DFT results

When Li$_2$AgSiO$_4$ (space group Pc, no. 7) is calculated with HSE06, the calculated lowest direct bandgap is 1.45 eV.
When In$_3$MoO$_6$ (space group Ia-3, no. 206) is calculated with r²SCAN+U, the calculated VBM–CBM gap is 1.31 eV.
We ran r²SCAN+rVV10 on CdSn$_5$Sb$_2$ (space group I-42m, no. 121) and found that its theoretical density is 5.60 g cm⁻³, its formation energy ΔE$_{cp}$ relative to the most competing phases is 100 meV/atom, its E$_{coh}$ is 2.96 eV per atom and its electronic density of states at the Fermi level N(E$_F$) is 0.08 per eV per atom.
When a (010)-oriented surface of Li$_3$Mg$_2$Ni$_2$RuO$_8$ (space group Cmm2, no. 35) is calculated with r2SCAN (remark: may be polar), the specific surface energy is 1.24 J/m².
When Na2Ti2NbTe5 (space group Pmm2) (double counting: fixed, bands: pbesol, kelvin: 600) is calculated with PBEsol+DMFT at 600 K with a fixed double counting, paramagnetic, the PM-state E$_{gap}$ (DMFT) is 0.0 eV, the DMFT mass enhancement is 1.76, the Sommerfeld constant per formula unit calculated within DMFT is 35.4 mJ/(mol K²), the DMFT long-time local moment along one axis in the paramagnetic state, maximum over sites is 0.78 μ_B and the max. local √⟨m_z²⟩ (DMFT) is 1.79 μ_B.
When Ba$_2$Y$_2$S$_5$ (space group C2/m, no. 12) is calculated with r2SCAN, the V/N is 30.0 Å³ per atom.
We ran r²SCAN+U+rVV10 on Cu$_2$O(SeO$_3$) (space group Cc, no. 9) and found that its E$_f$ is -0.80 eV per atom.
When Cu2CdSiTe2Se2 (space group Fmm2) is calculated with HSEsol, the magnetic moment per atom is 0.00 Bohr magnetons per atom.